NaSbS [#11]; r2SCAN meta-GGA; mean distance d_avg of the 4 nearest atoms from the Na site 2.755 angstrom
NaC2S2 [C2/m]; r2SCAN meta-GGA; mean distance d_avg of the 4 nearest atoms from the Na site 2.965 angstrom
NaRuO₃ [#11]; r2SCAN meta-GGA; mean distance d_avg of the 4 nearest atoms from the Na site 2.412 angstrom